At the r2SCAN meta-GGA level, Co2Pd (P-3m1, trigonal) shows a real part of the relative permittivity at 633 nm of -18 and an Im(ε) at 633 nm of 22. At the r2SCAN meta-GGA level, BaCoIrAs2 (I-4m2, tetragonal) shows a number of 5p electrons per barium atom in filled states of 6.0, an occupied Ba 5p band center relative to the Fermi level of -14.14 eV, a number of 3d electrons per cobalt atom in filled states of 7.9, an occupied Co 3d band center relative to the Fermi level of -2.11 eV, a number of 5d electrons per iridium atom in filled states of 8.1 and an occupied Ir 5d band center relative to the Fermi level of -3.41 eV. According to r2SCAN meta-GGA, MgRu2Al3 (P4/mmm, tetragonal) has an elastic stiffness constant C11 of 290 GPa, an elastic stiffness constant C12 of 91.8 GPa, an elastic stiffness constant C13 of 83.9 GPa, an elastic stiffness constant C33 of 142 GPa, an elastic stiffness constant C44 of 112 GPa and an elastic stiffness constant C66 of 117 GPa. According to r2SCAN shifted to the HSE06 gap, melilite-type Y2Be2SiO7 has a static refractive index n(0) of 1.79, an ε∞ of 3.21, a refractive index at 589 nm of 1.81, an optical anisotropy Δn in the long-wavelength limit of 0.029, a birefringence (λ = 589 nm) of 0.031 and an Abbe's number of 64. At the r2SCAN meta-GGA level, Nb2Ni2Rh (P4/mbm, tetragonal) shows an incompressibility of 233 GPa. According to r2SCAN+rVV10, cesium dibromoiodate(I) (R-3m, rhombohedral) has an average volume per atom of 59.2 Å³/atom. At the r2SCAN+rVV10 level, Ba2GaBiAs (P21/m, monoclinic) shows an average interband dielectric loss factor ε″ over the 800–2500 nm band of 5.9. At the r2SCAN+rVV10 level, Rb4Ta2S11 (Pca21, orthorhombic) shows a mean Bader effective charge QB of Rb of 0.84 e, a mean Bader effective charge QB of Ta of 2.12 e and a mean Bader effective charge QB of S of -0.69 e.